DFT results

When TiZr2HfO8 (space group C222) (under biaxial strain of +1.5% in the (010) plane) is calculated with G0W0+BSE, the binding energy of the lowest direct exciton is 0.586 eV, the energy of the lowest bright exciton is 4.147 eV and the refractive index at 589 nm with excitons is 2.188.
We ran G0W0+BSE on tetragonal potassium niobate (shear strain of +5.4% between the [110] and [001] directions) and found that its binding energy of the lowest direct exciton is 0.585 eV, its energy of the lowest bright exciton is 3.955 eV and its refractive index at 589 nm with excitons is 2.296. In experiments on unstrained KNbO3 (Amm2), the refractive index is 2.2 (single crystal, at 633 nm).
When CaSr2Br6 (space group C2/m) is calculated with HSE06+BSE, the binding energy of the lowest direct exciton is 0.688 eV and the refractive index at 589 nm with excitons is 1.924.
We ran HSE06+BSE on Na2ZrF6 (sodium hexafluorozirconate) (space group P-31m) and found that its binding energy of the lowest direct exciton is 3.848 eV, its energy of the lowest bright exciton is 6.102 eV and its refractive index at 589 nm with excitons is 1.517.
We ran HSE06+BSE on InNbO4 (space group P2/c) (-2% biaxial strain in the (001) plane) and found that its binding energy of the lowest direct exciton is 0.616 eV, its energy of the lowest bright exciton is 4.602 eV and its refractive index at 589 nm with excitons is 2.302.
When Bi2UO6 (space group P-3m1) ((0001) in-plane biaxial strain of +1.5%, no out-of-plane cell relaxation) is calculated with HSE06+BSE (remark: doubtful), the binding energy of the lowest direct exciton is 0.338 eV, the energy of the lowest bright exciton is 2.931 eV and the refractive index at 589 nm with excitons is 2.772.
When CaSi2O5 (space group C2/c) (in the CaGe2O5 lattice) is calculated with HSE06+BSE, the binding energy of the lowest direct exciton is 0.756 eV and the refractive index at 589 nm with excitons is 1.777.
When Cl (chlorine) (space group Cmce) (P = 3 GPa) is calculated with G0W0+BSE, the binding energy of the lowest direct exciton is 2.116 eV, the energy of the lowest bright exciton is 5.410 eV and the refractive index at 589 nm with excitons is 1.905.